Calculated properties

amorphous indium gallium zinc oxide with an atomic ratio of In:Ga:Zn = 1:3:6, O atom (neighbours Ga at 1.83 Å (which has 4 O), Zn at 1.98 Å (4 O), Zn at 2.02 Å (4 O), Zn at 2.27 Å (4 O); 2.4 Å from the defect) at interstitial H (charge -1; as H on metal; nearest metals Zn at 1.7 Å, Zn at 1.8 Å, Zn at 1.9 Å, Zn at 2.4 Å and Ga at 3.1 Å) by LAK on r2SCAN geometries (remark: such values missed their lab check; a learned potential made the glass; usually not the lowest form at this charge; includes a lasting rearrangement of the glass; the sign means little, as η is near 1) → ¹⁷O quadrupole coupling C_Q (eQV_zz/h) 3.09 MHz, asymmetry ηQ of the quadrupole coupling tensor 0.94